Computed values

With r²SCAN, we obtain for AlIrCoZr [F-43m] a largest local spin moment inside an integration sphere of 1.48 Bohr magnetons.
With r²SCAN, we obtain for TaFeNi [Imma] a largest local spin moment inside an integration sphere of 2.40 Bohr magnetons and an energy of the most stable non-altermagnetic spin configuration with respect to the most stable altermagnetic one of -229 meV per magnetic atom.
With r²SCAN, we obtain for Ir3SrBa4O12 [C2/m] a largest local spin moment inside an integration sphere of 0.68 Bohr magnetons.
Calculations on WVMnO6 [P-1] with r²SCAN+U yield a largest local spin moment inside an integration sphere of 4.26 Bohr magnetons and an energy of the most stable non-altermagnetic spin configuration with respect to the most stable altermagnetic one of -6.4 meV per magnetic atom.
Calculations on Ti3V2Ga3 [Immm] with r²SCAN yield a largest local spin moment inside an integration sphere of 1.19 Bohr magnetons.
Calculations on CuSb2F12 (copper(II) hexafluoroantimonate) [P-1] with r²SCAN+U+rVV10 yield a largest local spin moment inside an integration sphere of 0.84 Bohr magnetons.
Calculations on Ru6V5Ge [P2/m] with r²SCAN yield a largest local spin moment inside an integration sphere of 0.84 Bohr magnetons.
With r²SCAN+rVV10, we obtain for RuLiRb2Cl6 [P-3m1] a largest local spin moment inside an integration sphere of 0.73 Bohr magnetons.
Calculations on Mn2NbHf [I4/mmm] with r²SCAN yield a largest local spin moment inside an integration sphere of 3.49 Bohr magnetons.
With r²SCAN, we obtain for CuFeYGe2 [I-4m2] a largest local spin moment inside an integration sphere of 2.47 Bohr magnetons.
Calculations on TiZr2Sc [Pmmn] with r²SCAN yield a largest local spin moment inside an integration sphere of 0.19 Bohr magnetons.
With r²SCAN+U, we obtain for Cs4CaMn3F12 [Im-3m] a largest local spin moment inside an integration sphere of 4.26 Bohr magnetons.